amorphous SiO$_{2}$ with an OH coverage of 4.1 nm⁻², etch step (*O)2SiF2 + HF(g) → (*O)SiF3 + *OH (HF breaking the Si-O back bond, with a neighbouring group of the surface as the proton's relay; once the site has reacted with 1 HF), initial bond lengths at one Si site: Si–F 1.57 and 1.58 Å, Si–O 1.59 and 1.61 Å, cell area 1.45 nm²
functional: transition-state theory on ωB97M-V//r²SCAN+rVV10 with a CCSD(T) cluster correction
remark: r2SCAN+rVV10 missed its lab check on barriers; a lower path may exist; one patch of a glass that a learned potential made; one site of one small amorphous model; the surface is metastable, as it has a lower form
common logarithm of the reaction frequency per free site in s⁻¹ at 25 °C, gas supplied at 1 Torr: -24.6
common logarithm of the reaction frequency per free site in s⁻¹ at 250 °C, gas supplied at 1 Torr: -12.8
common logarithm of the reaction frequency per free site in s⁻¹ at 600 °C, gas supplied at 1 Torr: -6.5
base-10 logarithm of the forward rate constant in s⁻¹ at 25 °C, with the adsorbed state as the initial state: -23.6
base-10 logarithm of the forward rate constant in s⁻¹ at 250 °C, with the adsorbed state as the initial state: -8.0
base-10 logarithm of the forward rate constant in s⁻¹ at 600 °C, with the adsorbed state as the initial state: 0.3

isolated neutral Cr–Bi atom pair, lowest-energy electronic solution found, head-on encounter, energy as E$_{CM}$
functional: scalar-relativistic ωB97M-V
remark: not checked against measurements; lacks spin-orbit coupling, which matters here
minimum interatomic separation R$_{min}$ in a collision at 1 eV: 2.060 Å
minimum interatomic separation R$_{min}$ in a collision at 3 eV: 1.937 Å
minimum interatomic separation R$_{min}$ in a collision at 10 eV: 1.720 Å
minimum interatomic separation R$_{min}$ in a collision at 30 eV: 1.469 Å
minimum interatomic separation R$_{min}$ in a collision at 100 eV: 1.173 Å

the reaction CH2* + O* → CH* + OH* on Cu(111)
functional: r²SCAN+rVV10//rev-vdW-DF2
remark: the same calculation in rev-vdW-DF2 missed its lab check
activation energy relative to the separately adsorbed reactants: 1.09 eV

splitting of an adsorbed N$_{2}$ molecule into 2 N adatoms on F-precovered Rh(111), F coverage 11.9 nm⁻², cell cross-section 1.01 nm^2
functional: RPBE//rev-vdW-DF2
remark: not checked against measurements
reaction energy for separately adsorbed reactants and products: 1.59 eV

aqueous conversion of [RuO2F2(OH)]⁻ (trigonal bipyramidal, triplet) to [RuO2F2(OH)(H2O)]⁻ (octahedral, triplet), balanced with H2O(l)
functional: ωB97M-V/SMD//B3LYP-D4 with 12 explicit outer waters and a learned potential's vibrations
remark: not checked against measurements; unsure by about 10 kJ/mol
ΔG° at 25 °C: 46.0 kJ mol⁻¹

SiH$_{3}$OC(CH$_{3}$)(CHC(CH$_{3}$)(O))* → SiH$_{2}$OC(CH$_{3}$)(CHC(CH$_{3}$)(O))* + H* on Co(0001)
functional: rev-vdW-DF2
remark: this method missed its lab check; a lower, chelated state may have been missed; the path may rise further; it probably has a faster way to split; only an estimate, as no saddle converged; further bonds break past the saddle
E$_{a}$ from the adsorbed reactant: 0.26 eV

HF-adsorbed aminated monoclinic HfO$_{2}$(001) (1.9 HF/nm² on a surface with 3.8 bridging NH$_{2}$/nm² and 3.8 bridging OH/nm²), 1.05 nm^2 surface supercell
functional: r²SCAN+rVV10
remark: a rebuilt layer, which a real surface needn't reach; from a provisional projection; the starting surface has a lower form
mean H-N ICOHP for added H bonded to 1 N: -8.95 eV
⟨ICOBI⟩(H–N), added H, CN_N = 1: 0.84

In-Ga-O in the amorphous phase (In:Ga at. ratio 2:1), In atom (bonded to 6 O at 2.10 to 2.42 Å), defect-free, melt-quenched sample 1
functional: HSE06 on r²SCAN geometries
remark: such values missed their lab check, which had only other elements; a learned potential made the glass
indium-115 quadrupolar coupling C_Q: 228 MHz